Simulation summary

According to optPBE-vdW, BeZn2Ge3As6 (C2) has an enthalpy of formation of -0.15 eV/atom. According to PET-MAD-S 1.6 (machine-learned potential), In5AlN4As2 (P3m1) has an enthalpy of formation of -0.16 eV/atom.